Calculated properties

monoclinic HfO2, defect pair of a Ta atom occupying a Hf lattice site and a Ba atom occupying a Hf lattice site, charge 0, spin 1/2, about C1 symmetry, nucleus: Ba with 8 O at 2.41 to 3.28 Å, part of the defect, 4.42 Å from the atom with the most spin; DFT-HSE06 (remark: this charge is never the stable one); ¹³⁷Ba nuclear quadrupole coupling constant -117 MHz; quadrupole asymmetry parameter 0.67; ∫(ρ↑ − ρ↓) dV over the atom's Voronoi cell 0.022 electrons; spin-up minus spin-down s occupation in the atom's PAW sphere 0.002 electrons; PAW-sphere p spin population of the atom 0.015 electrons; integrated d spin density inside the atomic PAW sphere 0.008 electrons